Formula  Space group  Theory  Mean interband ε2 from 800 to 2500 nm
tetragonal Hf2ZnSb3  P-4m2, tetragonal  r2SCAN  26
Sr2PdCu4Sb3  P-4m2  r2SCAN  16
LiPaIr  P4/nmm  r2SCAN  20
tetragonal LaPdGa3Ge  I4mm, tetragonal  r2SCAN  39
rhombohedral SrIrCu2  R3m, rhombohedral  r2SCAN  19
hexagonal ZrNiAs  P6_3/mmc, hexagonal  r2SCAN  18
tetragonal Sr2CaPd4Sb3  P-4m2, tetragonal  r2SCAN  21
NbWB2  Pmc21  r2SCAN  43